First-principles data

[r2SCAN] Pt [Fm3̄m, cubic], Si_Pt at the (111) intrinsic stacking fault: Bader charge of Si (on the site nearest the fault plane) = 1.52 e
[r2SCAN on r2SCAN+rVV10 geometries] pristine molybdenum (110) substrate, Si atom (in C2H6NSi; bonded to N, and to 3 Mo of the surface) of reacted SiH3(NMe2) (split into C2H6NSi (on Mo) and 3 × H (on Mo)), coverage 0.89 per nm² (remark: other products may be lower): Bader charge of Si (ground state) = 0.66 e, Bader charge of Si (with the core hole, counting its charge) = 0.14 e, adsorbate's gain of Bader electrons with the core hole (which overstates the charge transfer) = 1.36
[r2SCAN on r2SCAN+rVV10 geometries] bare Si(111) reconstructed 2×2 with adatoms and rest atoms, surface Si atom (bonded to 3 Si, and to C of the adsorbate; 1.1 Å below the adsorbate-free surface's top heavy atom) beside reacted AlMe3 (split into C2H6Al (on Si) and CH3 (on Si)), coverage 0.65 per nm² (remark: the real surface's full reconstruction is left out; other products may be lower): Bader charge of Si (ground state) = 0.84 e, Bader charge of Si (with the core hole, counting its charge) = -0.67 e